formula, space group, system, method, E_vac − E_F [eV]
VOCl, Pmmn, "sheet, 2 layers", PBE+D3(BJ), 5.18
CaGa2, -, "(10-10) film, about 8 Å thick, with Sn for the outermost Ga", DFT-r2SCAN, 4.68
(101) tetragonal RhPb2 surface, #140, 11.0 Å slab, WC, 4.08
manganese dioxide, -, "(100) thin film, ~9 Å thick, outermost O replaced by Se", DFT-PBEsol, 5.31
tin dioxide, -, "In_Sn defect in a sheet, with 14.3% indium", PBE+D3(BJ), 8.42
(110) tetragonal MnFeCo2 surface, #99, 5.1 Å slab, DFT (LDA), 4.68
YIn3, -, "(111) film, about 10 Å thick", DFT-PBEsol, 4.06
(11-20) rhombohedral LiNiOS surface, #160, 4.6 Å slab, DFT-PBEsol, 4.81
marcasite-type RuTe2, Pnnm, "(100) surface, 10.7 Å film", DFT-PBEsol, 4.57
(100) tetragonal WGeSi surface, #107, 8.1 Å slab, DFT-PBEsol, 4.91
(010) rhombohedral AgAl3 surface, #166, 7.2 Å slab, DFT-PBEsol, 4.15
(100) orthorhombic NbVAsP surface, #44, 8.3 Å slab, DFT-PBE, 4.53